Computed values

Formula; System; Theory; Remark; Result
breaking of the Si–N bond in the SiCN model compound Si(CH₃)(NH₂)₂-NHSiH₃ by HF combined with H₃PO₄ under aqueous conditions; 3 further explicit waters, etchant at 1 mol/L, its parts already together, associative path; ωB97M-V/C-PCM//B3LYP-D4; "this method missed its lab check; in ωB97M-V/SMD it lies below a neighboring minimum, so is no barrier from that side"; Gibbs energy of the second transition state relative to the separated reactants (H transfer, 25 °C) -23.0 kJ/mol
H₃O⁺-assisted hydrolysis of Si(CH₃)(OH)₂–CH₃ (a cluster mimicking low-k organosilica) at the Si–C bond in water; 3 further explicit waters, etchant at 1 mol/L, dissociative path; ωB97M-V/C-PCM//B3LYP-D4; "this method missed its lab check; no saddle was found, so a constrained structure stands in for it; probably too high, as the hydronium must stay beside the bond"; Gibbs energy of the second transition state relative to the separated reactants (Si-O forms, 25 °C) 106.2 kJ/mol
hydrolytic Si–O bond cleavage in the tin silicate cluster SiF₃-OSn(OH)₃ with aqueous H₃O⁺ as the acid; 3 further explicit waters, etchant at 1 mol/L, associative path; ωB97M-V/C-PCM//B3LYP-D4; "this method missed its lab check; a structure keeps a stray imaginary mode; includes the metal's uptake of water; the metal may hold too few waters; forms with a further bridge, which can be much lower, were left out"; Gibbs energy of the second transition state relative to the separated reactants (2 H transfers, 25 °C) 14.3 kJ/mol
hydrolysis of the Si-H bond of SiH(GeH₃)₂-H (a cluster model of SiGe) by water assisted by NH₃ in aqueous solution; 3 further explicit waters, etchant at 1 mol/L, associative path; LC-ωPBE-D3(BJ)/SMD//B3LYP-D4; "this method missed its lab check; no saddle was found, so a constrained structure stands in for it"; Gibbs energy of the second transition state relative to the separated reactants (Si-H breaks, 25 °C) 102.6 kJ/mol